Computed values

With rev-vdW-DF2//r2SCAN+rVV10, we obtain for the etch step (*O)Si(OH)3 + H2O(g) + H2O(g) → *OH + H2O(g) + Si(OH)4(g) (H2O breaking the last Si-O back bond, with a second H2O as the proton's relay; once the site has reacted with 2 H2O) on α-quartz SiO2(10-10) with 7.6 vicinal silanols per nm² (1.31 nm² slab model) (remark: not checked against measurements) a simultaneous adsorption energy of both reactant molecules (below zero when bound) of -1.33 eV and an E(separated products) − E(separated reactants) at the best site found of 0.71 eV.